## P6/mmm ZrB2(11-20)/F-43m GaP(100) interface, coincidence cell 2
r2SCAN+rVV10 results
shortest distance across: 2.11 Å
interface dipole: -0.351 eV

## Fm-3m LaMg3(100)/Fm-3m SrO(100) interface
r2SCAN+rVV10 results
shortest distance across: 2.12 Å
interface dipole: 2.64 eV